DFT results

We ran PBEsol on Re5Sc (C2/m) and found that its K0 is 297 GPa.